Q: What does DFT-PBE give for RuPt2NiGe4 [Pm] (-4.5% uniaxial strain along [010])?
A: The electronic DOS in a window of about ±0.2 eV centered on the Fermi energy is 0.486 states/eV per atom, the E_strain is 6.440 meV per atom and the tension-positive uniaxial stress is -1.975 GPa.

Task: estimate the PET-OMat-S (machine-learned potential) result for monoclinic PdCo [No. 12].
Answer: average volume per atom 13.3 Å3/atom

Task: estimate the PET-OMat-S (machine-learned potential) result for orthorhombic WTaN2 [No. 25] (biaxially strained by +3% in the (100) plane).
Answer: E_strain 40.46 meV per atom and average in-plane stress (σxx + σyy)/2 (tensile > 0) 19.47 GPa

Q: What does GFN1-xTB (tight binding) give for tetragonal In2PAs [No. 115] (sheared by +3.6% between the [110] and [001] axes)?
A: The minimum optical phonon frequency ω_min at the Γ point (imaginary modes negative) is 33.72 cm⁻¹.

Task: estimate the DFT-PBEsol result for cubic Ni4NbTi [No. 216].
Answer: calculated band-gap energy 0.00 eV

Task: estimate the DFT-r2SCAN result for HgRuP2 [R3m].
Answer: electronic DOS in a window of about ±0.2 eV centered on the Fermi energy 0.741 states/eV per atom and average band velocity magnitude at EF 3.984 10⁵ m/s

Task: estimate the DFT-r2SCAN result for a freestanding sheet of niobium(IV) sulfide (cell parameters taken from VS2).
Answer: work function φ 6.08 eV

Task: estimate the DFT-r2SCAN result for tetragonal ZrTiCa2O6 [No. 123] (pressurized to 4 GPa).
Answer: a 5.586 Å, cell length c 3.985 Å, mass per unit volume 4.210 g/cm³, average nearest-neighbour interatomic distance 2.112 Å, shortest Zr–X distance (X in the first shell) 1.993 Å and longest Zr–neighbour distance in the first coordination sphere 2.038 Å

Q: What does rev-vdW-DF2 give for Sn3GeO4 [Cm] (+2% uniaxial strain along [001], other dimensions held)?
A: The E_strain is 0.377 meV per atom and the tension-positive uniaxial stress is 0.628 GPa.

Task: estimate the DFT-PBE result for L12 Pt3Sc [No. 221] (remark: without LO-TO splitting).
Answer: ω_max(Γ) 220 cm⁻¹

Q: What does DFT-PBE give for Mn3Fe9Co4 [Pmmm]?
A: The net magnetization is 2.05 μB/atom.

Task: estimate the MACE-MPA-0 (machine-learned potential) result for cubic LiK3O2 [No. 224].
Answer: heat of formation -1.07 eV atom⁻¹